Calculated properties

YRhBi$_2$ (No. 139)
functional: r²SCAN+rVV10
magnetisation μ$_{0M}$: 0.058 T
P(E$_F$): 11 %